Calculated properties

formula	symmetry	theory	remark	static dielectric constant ε_0	experimental value
siderite (iron(II) carbonate)	-	revPBE+D3	D3 may have made this false	12	static permittivity = 6.78 (siderite, natural mineral)
cobalt dibromide	No. 164	HSEsol	-	6	-